Simulation summary

Crystal & Case & Method & Remark & Stored energy E$_{stored}$ of the displacement damage after structural relaxation [eV] \\
\hline
MoS2 & recoiling S atom, 2H polytype, bonded to 3 Mo, 150-atom cell at 0 K, at r2SCAN+rVV10's lattice, kicked about 3° off the line of one of its bonds, towards that neighbour, 3° from pointing at a bonded neighbour, 47° from the c axis, on a line that passes 0.1 Å from the Mo atom 2.4 Å ahead, one trajectory after a recoil of 24.8 eV & r2SCAN & not checked against measurements & 6.05 \\